crystal; space group; method; electrons per atom (filled shells, In 5p); electrons per atom (filled shells, As 4s); band centre from the valence band top (filled shells, As 4s) [eV]; electrons per atom (filled shells, As 4p); band centre from the valence band top (filled shells, As 4p) [eV]
CsZnInAs₂; #12; r²SCAN+rVV10; 1.8; 1.7; -10.35; 4.2; -2.30